Computed values

* AlOs (Pm-3m), Ca solute, rich limits from the elemental reference phases or the onset of spontaneous vacancy formation, neglecting secondary compound phases: PBEsol on r²SCAN geometries (remark: the same calculation in r2SCAN missed its lab check; this route is in doubt) equilibrium activation energy of diffusion by Os vacancies, from its most stable site (Os-rich) 3.98 eV, equilibrium activation energy of diffusion by Al vacancies, from its most stable site (Os-rich) 6.70 eV, equilibrium activation energy of diffusion by Os vacancies, from its most stable site (Al-rich) 3.27 eV, equilibrium activation energy of diffusion by Al vacancies, from its most stable site (Al-rich) 8.82 eV